Task: estimate the DD-PBE0 on HSE06 geometries result for the complex formed by a B dopant on a Si site and a Mg dopant on a Si site in alpha-quartz SiO₂ (No. 154) (charge 0, spin 1/2, about C1 symmetry, nucleus: Si with 4 O at 1.56 to 1.64 Å, 4.0 Å from the atom with the most spin).
Answer: net spin within the atom's Voronoi cell 0.000 electrons

Task: estimate the PBEsol on HSE06 geometries result for O on N's site next to interstitial H in Si2N2O (Cmc21) (charge -1, spin 1/2, about C1 symmetry, nucleus: Si with 1 H at 1.47 Å, 1 O at 1.66 Å, 2 N at 1.80 to 1.81 Å and 1 Si at 2.48 Å, 2.48 Å from the atom with the most spin) (remark: this charge is never the stable one).
Answer: net spin within the atom's Voronoi cell 0.156 electrons

Q: What does HSE06 give for a Ga dopant on a Sn site in rutile SnO₂ (No. 136) (charge +1, spin 1, about C2v symmetry, nucleus: Sn with 6 O at 2.06 to 2.07 Å, 4.68 Å from the atom with the most spin, mean of 2 alike)?
A: The net spin within the atom's Voronoi cell is 0.000 electrons.

Q: What does HSE06 give for a vacancy of Ge next to interstitial F in zinc-blende SiGe (F-43m) (an ordered alloy, charge -2, spin 1/2, about Cs symmetry, nucleus: Si with 1 F at 1.62 Å and 3 Si at 2.33 to 2.34 Å, part of the defect, 4.12 Å from the atom with the most spin)?
A: The net spin within the atom's Voronoi cell is 0.001 electrons and the net p-electron spin within the atom's projector augmented-wave sphere is 0.001 electrons.